formula & symmetry & case & theory & remark & result \\
\hline
BeAl$_{2}$SiN$_{4}$ & #121 & substitutional thulium on the aluminum site & r2SCAN with HSE06 band edges & 4f levels left out & (0/+) charge transition level above the VBM 0.83 eV; (0/+) charge transition level below the CBM 3.86 eV \\
Cs$_{3}$In$_{2}$Cl$_{9}$ & #167 & neutral chlorine vacancy, at (0.0, 0.17, 0.41), Wyckoff 36f, μ_Cl at the Cl-rich limit & r2SCAN+rVV10 & - & defect formation enthalpy ΔH$_{f}$ 3.17 eV \\